Calculated properties

With r2SCAN+U+rVV10, we obtain for CuNiBr4 (space group Pc) a calculated minimum direct band gap of 0.52 eV.
Calculations on CdNa2O2 (space group C2/c) with r2SCAN+U yield an E_f of -1.41 eV per atom.
Calculations on LaCuBi2 (space group P4/nmm) (compare: mixture) with PBE against the same mixture yield a PBE decomposition energy Ed (compound minus competing-phase mixture) of -21 meV atom⁻¹.
With GGA-PBE, we obtain for Mn5Ni2O12 (space group P-1) a site magnetic moment (max.) of 2.35 μB, a magnetization of 0.00 T and a FM stabilisation energy against the most favourable competing order of -101 meV per magnetic atom.
Calculations on AlNi2Si (space group Pmc21) with r²SCAN yield a net spin moment of 0.00 μB per atom.
Calculations on BaGeCl6 (space group P63/m) with r2SCAN+rVV10 yield a density of 3.23 g/cc, an E_compound − E_competing phases of 166 meV atom⁻¹ and an E_coh per atom of 3.46 eV per atom.
With r²SCAN, we obtain for RhNiH (space group P3m1) a net spin moment of 0.39 μB per atom.
With r2SCAN+rVV10, we obtain for GeTe2 (germanium ditelluride) (space group P42/nmc) a density of 5.64 g/cc, an E_coh per atom of 3.01 eV per atom and a total density of states (TDOS) at EF of 0.148 per eV per atom.
With HSE, we obtain for monoclinic potassium trifluorochromate(II) a redshift of the HSE06 gap Eg upon FM alignment of the moments of 0.41 eV and a HSE06 band gap Eg for ferromagnetic ordering of 3.29 eV.
Calculations on CaSrSi2O6 (space group Fm-3m) (spin-unpolarized) with r²SCAN yield a density of 4.91 g/cc and an E_coh per atom of 6.05 eV per atom.
Calculations on Sn2PdLa (space group Cmcm) with r²SCAN yield a net spin moment of 0.00 μB per atom.
With GGA-PBE, we obtain for BaZn(CO3)2 (space group R-3c) a net spin moment of 0.00 μB per atom.
With r²SCAN, we obtain for CuHCl2F (space group Pnma) (remark: the magnetic order is undecided) a site magnetic moment (max.) of 0.58 μB, a magnetization of 0.13 T and a FM stabilisation energy against the most favourable competing order of 0.0 meV per magnetic atom.
With HSE, we obtain for AlHg2CsF6 (space group Pmmm) a calculated minimum direct band gap of 3.34 eV.
With r2SCANh, we obtain for NaLi2BeAlS4 (space group P21) a calculated band gap of 5.07 eV.
Calculations on HgK2GeSe4 (space group I-42m) with HSE yield a calculated minimum direct band gap of 2.51 eV.
With r2SCAN+rVV10, we obtain for La2PbS4 (space group I-42d) a V/N of 24.1 A^3/atom.
With r²SCAN, we obtain for CoWZrB6 (space group Pmma) a G of 186 GPa and an E of 458 GPa.
With r²SCAN, we obtain for Ni2SrNaO6 (space group P-6m2) a calculated band gap of 0.00 eV.
With HSE, we obtain for AgCsO (space group Cmcm) a calculated minimum direct band gap of 2.76 eV.
With GGA-PBE, we obtain for GaTb (space group Cmcm) an E_f of -0.63 eV per atom.
With GGA-PBE, we obtain for PrBO3 (praseodymium orthoborate) (space group Pna21) (remark: 4f moments left out) a net spin moment of 0.00 μB per atom.
With GGA-PBE, we obtain for Rh4NiFeU (space group P4/mmm) an E_f of -0.14 eV per atom.
Calculations on Fe2Ni3TeO9 (space group P63cm) with r²SCAN yield a density of 6.08 g/cc, an E_compound − E_competing phases of 59 meV atom⁻¹ and an E_coh per atom of 4.70 eV per atom.